Simulation summary

ωB97M-V/C-PCM//B3LYP-D4 gives the aqueous reaction SiF<sub>3</sub>-CH<sub>3</sub> + H2O (Si–C cleavage, low-k organosilicate cluster model) (1 further explicit water, in pure water, associative path) (remark: this method missed its lab check; the change with temperature is unreliable; a lower path may exist) a log10 of the Eyring rate per bond in s⁻¹ (80 °C, in pure water) of -15.8 and a log10 of the Eyring rate per bond in s⁻¹ (160 °C, in pure water) of -12.0.

PBE0-D3(BJ)/SMD//B3LYP-D4 predicts that the aqueous cleavage of the Si-Si bond of SiH-Si at a corner of a ten-atom cage cut from silicon and capped with H, as on a (111) face (a cluster model of silicon) by HF (3 added explicit waters, c(etchant) = 1 mol/L, along the associative path) (remark: this method missed its lab check; the change with temperature is unreliable) has a log10 of the Eyring rate per bond in s⁻¹ (80 °C, 1 mol/L of etchant) of -8.2.

LC-ωPBE-D3(BJ)/SMD//B3LYP-D4 predicts that the cleavage of the Hf–O bond by H<sub>2</sub>O<sub>2</sub> (O–O bond retained) in water for the Hf(OH)<sub>3</sub>-OHf(OH)<sub>3</sub> cluster model of HfO<sub>2</sub> (3 extra explicit H2O, [etchant] = 1 M, incoming ligand coordinates to the metal first) (remark: this method missed its lab check; the change with temperature is unreliable; the metal has fewer neighbors than in many solids, so may react far more easily than its film; the metal may hold too few waters; ωB97M-V's barriers on metals are below measured ones; forms with a further bridge, which can be much lower, were left out) has a log10 of the Eyring rate per bond in s⁻¹ (80 °C, 1 mol/L of etchant) of 5.0.

LC-ωPBE-D3(BJ)/SMD//B3LYP-D4 predicts that the GeH<sub>2</sub>(GeH<sub>3</sub>)-GeH<sub>3</sub> + HO<sub>2</sub>⁻ reaction (aqueous Ge-Ge oxidation, cluster model of Ge) (single-step oxidation in 1 M etchant, 3 extra water molecules treated explicitly) (remark: this method missed its lab check; the change with temperature is unreliable; ωB97M-V's barriers for Ge and SiGe are far above those from measured etch rates) has a log10 of the Eyring rate per bond in s⁻¹ (80 °C, 1 mol/L of etchant) of -10.5.

r²SCAN-D4/SMD//B3LYP-D4 gives the aqueous oxidation of the Si-Ge bond of SiH2(OH)-GeH3 (a cluster model of SiGe) by HO2⁻ (3 further explicit waters, etchant at 1 mol/L, multistep oxidation) (remark: this method missed its lab check; the change with temperature is unreliable; ωB97M-V's barriers for Ge and SiGe are far above those from measured etch rates) a log10 of the Eyring rate per bond in s⁻¹ (80 °C, 1 mol/L of etchant) of 7.2.

ωB97M-V/C-PCM//B3LYP-D4 predicts that the aqueous cleavage of the Si-C bond of Si(OH)F2-CH3 (a cluster model of a low-k organosilicate) by OH⁻ (3 further explicit waters, etchant at 1 mol/L, associative path) (remark: this method missed its lab check; the change with temperature is unreliable) has a log10 of the Eyring rate per bond in s⁻¹ (80 °C, 1 mol/L of etchant) of -9.1.

r²SCAN-D4/SMD//B3LYP-D4 gives the aqueous reaction of H<sub>2</sub>O<sub>2</sub> with GeH(GeH<sub>3</sub>)(OH)-GeH<sub>3</sub> (a model cluster for germanium) that oxidizes the Ge–Ge bond (3 more waters included explicitly, 1 mol dm⁻³ etchant, oxidation proceeds stepwise) (remark: this method missed its lab check; the change with temperature is unreliable; ωB97M-V's barriers for Ge and SiGe are far above those from measured etch rates) a log10 of the Eyring rate per bond in s⁻¹ (80 °C, 1 mol/L of etchant) of -4.6.

ωB97M-V/C-PCM//B3LYP-D4 predicts that OH⁻-induced Si–Si bond breaking in SiH(OSiH<sub>3</sub>)<sub>2</sub>–SiH<sub>3</sub> in water (cluster model for native silicon oxide) (3 added explicit waters, c(etchant) = 1 mol/L, along the associative path) (remark: this method missed its lab check; the change with temperature is unreliable; rough, as its top isn't a saddle) has a log10 of the Eyring rate per bond in s⁻¹ (80 °C, 1 mol/L of etchant) of 4.4.